Computed values

r2SCAN predicts that Mn₁₃Si₃ [P4mm] (remark: the magnetic order is undecided) has a net moment of 0.0 μB per atom.

AFQMC on the volume (with the RPA's size correction) gives Ba2SeO5 [Fmm2] a volume by AFQMC of 17.13 Å³ per atom, a correction by AFQMC to the volume of -2.2 % and a bulk modulus by AFQMC of 45.1 GPa.

r2SCAN gives Li2MgSnS4 [I-4] a bulk modulus of 39 GPa.

HSE06 predicts that ordered K₀.₅Na₀.₅Cl [R3̄m] has a theoretical band gap of 6.6 eV.